## a Si vacancy near the interface of nitrided SiO2 on the polar faces of 4H-SiC, 1.3 Å into the 4H-SiC from interface 2, the C face, (000-1), of 4H-SiC against nitrided SiO2, at a site bonded to 2 C + 2 N
HISS results
remark: one site in one model; includes a wider rearrangement of the stack; the same calculation in HSE06 missed its lab check
U_eff = E(q+1) + E(q−1) − 2E(q) at q = -1: 1.02 eV
U_eff = E(q+1) + E(q−1) − 2E(q) at q = -2: 0.20 eV
U_eff = E(q+1) + E(q−1) − 2E(q) at q = -3: 1.07 eV

## vacancy on the Ge site near the interface of SiO₂ and relaxed Si₀.₂₅Ge₀.₇₅ (001), 3.3 Å deep in Si₀.₂₅Ge₀.₇₅ from interface 2, site coordinated by 3 Ge and 1 Si
TASK results
remark: one site in one model; a nearby site is lower; a lower state of another sort isn't counted; the same calculation in HSE06 missed its lab check
U_eff = E(q+1) + E(q−1) − 2E(q) at q = 0: 0.38 eV
U_eff = E(q+1) + E(q−1) − 2E(q) at q = -1: 0.63 eV
U_eff = E(q+1) + E(q−1) − 2E(q) at q = -2: 0.49 eV

## O-vacancy defect near the interface of an amorphous Al₂O₃ film on amorphous SiO₂, z = 3.2 Å into a-Al₂O₃ (z = 0 at interface 2), bonding neighbors: 3 Al
TASK results
remark: one site in one model; not converged with the cell's size; the same calculation in HSE06 missed its lab check
U_eff = E(q+1) + E(q−1) − 2E(q) at q = 0: 2.52 eV

## interstitial O near the interface of SiO2 on Si(110), 3.2 Å into the amorphous SiO2 from interface 1, bonded to 2 Si at charge 0, bonded to 1 H + 1 Si at charge -2
r²SCAN results
remark: one site in one model; its rebonding leaves an atom further out short of a bond; the defect moves or rebonds away from this site; not converged with the cell's size; the same calculation in HSE06 missed its lab check
U_eff = E(q+1) + E(q−1) − 2E(q) at q = -1: -0.50 eV

## interstitial O near the interface of amorphous Al2O3 on amorphous InGaZnO4, 4.4 Å into the amorphous InGaZnO4 from interface 1, bonded to 2 O at charge +2, bonded to 2 Ga + 1 Zn at charge -2
TASK results
remark: one site in one model; includes a wider rearrangement of the stack; the defect moves or rebonds away from this site; its depth differs with its charge; the same calculation in HSE06 missed its lab check
U_eff = E(q+1) + E(q−1) − 2E(q) at q = +1: -0.07 eV

## extra carbon atom in an interstitial position near the Al₂O₃/SiC(0001) boundary (4H polytype), 3.1 Å past interface 1 into amorphous Al₂O₃ on the 4H-SiC(0001) Si face, bonds to 1 Al and 2 O when charged +2, to 4 Al when charged -4
r²SCAN results
remark: one site in one model; its depth differs with its charge; the same calculation in HSE06 missed its lab check
U_eff = E(q+1) + E(q−1) − 2E(q) at q = +1: -0.05 eV
U_eff = E(q+1) + E(q−1) − 2E(q) at q = 0: 0.81 eV

## nitrogen on the oxygen site near the interface of a-Al₂O₃ on a-InGa₃Zn₂O₈, distance to interface 1 = 6.3 Å, in a-InGa₃Zn₂O₈, nearest neighbors 1 × Ga, 2 × In, 1 × Zn
HSE results
remark: one site in one model; not converged with the cell's size; this method missed its lab check
U_eff = E(q+1) + E(q−1) − 2E(q) at q = 0: -0.36 eV

## niobium on the hafnium site near the interface of a-HfO₂ on a-SiO₂, z = 0.2 Å into a-HfO₂ (z = 0 at interface 2), bonding neighbors: 7 O
HISS results
remark: one site in one model; not converged with the cell's size; the same calculation in HSE06 missed its lab check
U_eff = E(q+1) + E(q−1) − 2E(q) at q = 0: 1.33 eV
U_eff = E(q+1) + E(q−1) − 2E(q) at q = -1: 0.52 eV

## an O vacancy near the interface of amorphous SiO2 on β-Ga2O3(010), 0.8 Å into the β-Ga2O3 from interface 1, at a site bonded to 2 Ga + 1 Si
HSE results
remark: one site in one model; includes a wider rearrangement of the stack; this method missed its lab check
U_eff = E(q+1) + E(q−1) − 2E(q) at q = +1: -0.29 eV

## an N vacancy near the interface of pseudomorphic Al0.5Ga0.5N on GaN(0001), 4.1 Å into the Al0.5Ga0.5N from interface 2, the N face, (000-1), of GaN against Al0.5Ga0.5N, at a site bonded to 2 Al + 2 Ga
r²SCAN results
remark: one site in one model; the same calculation in HSE06 missed its lab check
U_eff = E(q+1) + E(q−1) − 2E(q) at q = +2: 0.00 eV
U_eff = E(q+1) + E(q−1) − 2E(q) at q = +1: 2.66 eV
U_eff = E(q+1) + E(q−1) − 2E(q) at q = 0: 0.38 eV

## interstitial O near the SiO₂/Al₀.₂₅Ga₀.₇₅N interfaces on both polar faces, 0.4 Å into the amorphous SiO2 from interface 2, the N face, (000-1), of Al0.25Ga0.75N against SiO2, bonded to 1 N + 1 Si at charge +1, bonded to 1 Al + 1 Ga + 1 Si at charge -2
HSE results
remark: one site in one model; includes a wider rearrangement of the stack; this method missed its lab check
U_eff = E(q+1) + E(q−1) − 2E(q) at q = 0: 2.81 eV

## O_i near the a-HfO₂/a-InGaZnO₄ interface, 3.2 Å into the amorphous HfO2 from interface 2, bonded to 1 Hf + 1 O at charge +2, bonded to 1 Ga + 2 In + 1 Zn at charge -2
HISS results
remark: one site in one model; the defect moves or rebonds away from this site; its depth differs with its charge; the same calculation in HSE06 missed its lab check
U_eff = E(q+1) + E(q−1) − 2E(q) at q = 0: 2.42 eV

## O_i near the a-SiO₂/a-InGaZnO₄ interface, in the amorphous InGaZnO₄ layer, 4.7 Å away from interface 1, +2 state bound to 1 In + 1 O + 1 Zn, -2 state to 1 Ga + 1 In + 1 Zn
r²SCAN results
remark: one site in one model; not converged with the cell's size; the same calculation in HSE06 missed its lab check
U_eff = E(q+1) + E(q−1) − 2E(q) at q = -1: -0.73 eV

## N dopant at the O site of amorphous In-Zn-O with cation ratio In:Zn = 5:1, in place of an O atom that had three In nearest neighbors at 2.04, 2.07 and 2.11 Å
HSE06 (relaxed in HSE06) results
remark: a learned potential made the glass; not checked against measurements, and a related check on crystals missed; one site in one model; includes a lasting rearrangement of the glass
defect correlation energy U_eff: -0.02 eV

## interstitial H near the interface of orthorhombic Hf0.5Zr0.5O2(100) on amorphous SiO2, 1.8 Å into the amorphous SiO2 from interface 1, bonded to 1 O at charge +1, bonded to 1 Si at charge -1
r²SCAN results
remark: one site in one model; the H stays a proton, with its electrons on the stack's own atoms; its depth differs with its charge; the same calculation in HSE06 missed its lab check
U_eff = E(q+1) + E(q−1) − 2E(q) at q = 0: -2.91 eV

## interstitial H near the Si(111)/Si₃N₄ interface, interface 2, 4.1 Å deep in Si, 2 bonded Si neighbours when charged +1, 1 when charged -1
r²SCAN results
remark: one site in one model; its depth differs with its charge; the same calculation in HSE06 missed its lab check
U_eff = E(q+1) + E(q−1) − 2E(q) at q = 0: 0.25 eV

## near-interface H_i at the GaN(0001)/HfO₂ interface, a-HfO₂/GaN(0001) (Ga face) interface 1, 1.3 Å into the a-HfO₂, 1 O bonded at q = +1, 2 Hf bonded at q = -1
HSE results
remark: one site in one model; includes a wider rearrangement of the stack; the H stays a proton, with its electrons on the stack's own atoms; not converged with the cell's size; this method missed its lab check
U_eff = E(q+1) + E(q−1) − 2E(q) at q = 0: -2.23 eV

## V_As near the interface of coherently strained In₀.₅Al₀.₅As on In₀.₅Ga₀.₅As(001), 8.1 Å deep in In₀.₅Al₀.₅As from interface 2, site coordinated by 2 Al and 2 In
HSE results
remark: one site in one model; includes a wider rearrangement of the stack; this method missed its lab check
U_eff = E(q+1) + E(q−1) − 2E(q) at q = -1: 0.65 eV

## a W vacancy near the interface of amorphous HfO2 on monolayer WS2, 3.1 Å into the monolayer WS2 from interface 2, at a site bonded to 6 S
TASK results
remark: one site in one model; includes a wider rearrangement of the stack; the carrier is trapped on other atoms nearby; not converged with the cell's size; the same calculation in HSE06 missed its lab check
U_eff = E(q+1) + E(q−1) − 2E(q) at q = +2: 0.59 eV

## aluminum vacancy near the interface of (0001)-oriented Al₀.₂₅Ga₀.₇₅N with Al₂O₃, Al₀.₂₅Ga₀.₇₅N (0001) Ga-face against Al₂O₃, interface 1, 3.4 Å into Al₀.₂₅Ga₀.₇₅N, site bonded to 4 N
HISS results
remark: one site in one model; the defect moves or rebonds away from this site; the same calculation in HSE06 missed its lab check
U_eff = E(q+1) + E(q−1) − 2E(q) at q = +3: 0.31 eV

## an O vacancy near the interface of Si4O5N2 on Si(001), 4.8 Å into the amorphous Si4O5N2 from interface 2, at a site bonded to 2 Si
HISS results
remark: one site in one model; the carrier is trapped on other atoms nearby; its rebonding leaves an atom further out short of a bond; not converged with the cell's size; the same calculation in HSE06 missed its lab check
U_eff = E(q+1) + E(q−1) − 2E(q) at q = +1: -0.78 eV

## V_Ga near the interface of SiO₂ on the polar faces of GaN, 0.6 Å inside GaN from its Ga-polar (0001) interface with SiO₂ (interface 1), bonded to 3 N and 1 O
HISS results
remark: one site in one model; includes a wider rearrangement of the stack; the carrier is trapped on other atoms nearby; not converged with the cell's size; the same calculation in HSE06 missed its lab check
U_eff = E(q+1) + E(q−1) − 2E(q) at q = +3: 1.67 eV
U_eff = E(q+1) + E(q−1) − 2E(q) at q = +2: -0.82 eV

## V_As near the interface of coherently strained Al₀.₂₅Ga₀.₇₅As on GaAs(001), 0.7 Å into the GaAs from interface 1, site bonded to 4 Ga
HISS results
remark: one site in one model; the defect moves or rebonds away from this site; not converged with the cell's size; the same calculation in HSE06 missed its lab check
U_eff = E(q+1) + E(q−1) − 2E(q) at q = -1: 0.37 eV
U_eff = E(q+1) + E(q−1) − 2E(q) at q = -2: -0.46 eV

## amorphous indium gallium zinc oxide (In:Ga:Zn = 2:1:1 in atomic ratio) with interstitial oxygen, site hosting a peroxo group at defect charge 0, one O having Ga and In neighbors at 2.01 and 2.18 Å respectively, its partner three In at 2.20, 2.21 and 2.60 Å
HSE results
remark: a learned potential made the glass; not checked against measurements, and a related check on crystals missed; a single hole may be bound too weakly; one site in one model; includes a lasting rearrangement of the glass
defect correlation energy U_eff: -0.94 eV

## interstitial H near the Ge(001)/Al₂O₃ interface, 0.9 Å into the amorphous Al2O3 from interface 1, the upper (001) face of Ge against Al2O3, bonded to 1 O at charge +1, bonded to 1 O at charge -1
HSE results
remark: one site in one model; includes a wider rearrangement of the stack; the H stays a proton, with its electrons on the stack's own atoms; this method missed its lab check
U_eff = E(q+1) + E(q−1) − 2E(q) at q = 0: -0.61 eV

## interstitial hydrogen near the interface of an Al₂O₃ layer on In-terminated InP(001), 1.7 Å into the InP from interface 2, the lower cation-terminated (001) face of InP against Al2O3, bonded to 1 P at charge +1, bonded to 1 P at charge -1
TASK results
remark: one site in one model; its depth differs with its charge; the same calculation in HSE06 missed its lab check
U_eff = E(q+1) + E(q−1) − 2E(q) at q = 0: -0.13 eV

## interstitial H near the Si(001)/Si₂N₂O interface, 2.7 Å into Si from interface 1, 1 N bond(s) at q = +1, 1 Si bond(s) at q = -1
HISS results
remark: one site in one model; its depth differs with its charge; the same calculation in HSE06 missed its lab check
U_eff = E(q+1) + E(q−1) − 2E(q) at q = 0: -0.52 eV

## Al₂O₃/In₀.₅Ga₀.₅As(110) with Ga_As near the interface, at 3.1 Å into In₀.₅Ga₀.₅As off interface 1, the In₀.₅Ga₀.₅As (110) upper face bordering Al₂O₃, with bonds to 2 Ga and 2 In
r²SCAN results
remark: one site in one model; the same calculation in HSE06 missed its lab check
U_eff = E(q+1) + E(q−1) − 2E(q) at q = +2: 0.38 eV
U_eff = E(q+1) + E(q−1) − 2E(q) at q = +1: -0.15 eV
U_eff = E(q+1) + E(q−1) − 2E(q) at q = 0: 0.94 eV
U_eff = E(q+1) + E(q−1) − 2E(q) at q = -1: -0.06 eV

## N dopant at the O site of amorphous Ga-Zn-O with cation ratio Ga:Zn = 1:2, in place of an O atom that had two Ga neighbors at 1.86 and 1.88 Å and one Zn neighbor at 1.96 Å
r²SCAN results
remark: a learned potential made the glass; not checked against measurements, and a related check on crystals missed; a single hole may be bound too weakly; one site in one model
defect correlation energy U_eff: 0.63 eV

## O-vacancy defect close to the Al₂O₃ (amorphous)/ZnO(11-20) heterointerface, z = 5.3 Å into a-Al₂O₃ (z = 0 at interface 2), bonding neighbors: 3 Al
r²SCAN results
remark: one site in one model; a nearby site is lower; a lower state of another sort isn't counted; not converged with the cell's size; a lower structure may be missing; the same calculation in HSE06 missed its lab check
U_eff = E(q+1) + E(q−1) − 2E(q) at q = +1: -1.79 eV

## O_i near the a-ZrO₂/a-SiO₂ interface, within amorphous ZrO₂, 0.8 Å off interface 1, attached to 2 O in charge state q = +2, to 3 Zr in charge state q = -2
r²SCAN results
remark: one site in one model; the defect moves or rebonds away from this site; not converged with the cell's size; its depth differs with its charge; the same calculation in HSE06 missed its lab check
U_eff = E(q+1) + E(q−1) − 2E(q) at q = +1: -0.19 eV
U_eff = E(q+1) + E(q−1) − 2E(q) at q = 0: 0.86 eV
U_eff = E(q+1) + E(q−1) − 2E(q) at q = -1: -0.77 eV

## an As vacancy near the interface of HfO2 on GaAs(110), 5.0 Å into the GaAs from interface 1, the upper (110) face of GaAs against HfO2, at a site bonded to 4 Ga
r²SCAN results
remark: one site in one model; the defect moves or rebonds away from this site; the same calculation in HSE06 missed its lab check
U_eff = E(q+1) + E(q−1) − 2E(q) at q = -1: 0.30 eV
U_eff = E(q+1) + E(q−1) − 2E(q) at q = -2: -0.34 eV